DFT results

When a Cu–C defect pair (Cu_i–C_Si) in alpha-quartz SiO2 (global-minimum configuration found for each charge state) is calculated with HSEsol (remark: not checked against measurements), the relaxation volume (charge 0) is 28.4 Å³.

When AlCuY (P-62m) (r2SCAN-relaxed structure) is calculated with r2SCAN+SOC + Boltzmann transport with a constant relaxation time (remark: the same calculation in r2SCAN missed its lab check on Hall coefficients for a constant mean free path), the ordinary weak-field Hall coefficient at 295 K (negative if electron-like) (field along a) is 1.74 ×10⁻¹⁰ m³/C, the ordinary weak-field Hall coefficient at 295 K (negative if electron-like) (field along c) is 4.83 ×10⁻¹⁰ m³/C and the ordinary weak-field Hall coefficient at 295 K (negative if electron-like) (averaged over directions) is 2.77 ×10⁻¹⁰ m³/C.

When a Si dangling bond (backed by three Si, a centre of the Pb family) near the interface of SiO2 on Si(001) under 1.5% biaxial compression (0.9 Å into the Si from interface 1) is calculated with HISS (remark: one site in one model; one charge is only metastable; the same calculation in HSE06 failed its lab check), the transition level above valence band of Si (+1/0) is -0.01 eV.

We ran B3LYP-D4/C-PCM on the third transition state for Si–O bond cleavage in SiF3-OSi(OSiH3)3 (SiO2 cluster model) by HF in water (3 further explicit waters, etchant at 1 mol/L, associative path; at this point: H transfer) and found that its Si-O distance (bond to the leaving group) is 1.814 Å and its magnitude of the imaginary frequency is 477 cm-1.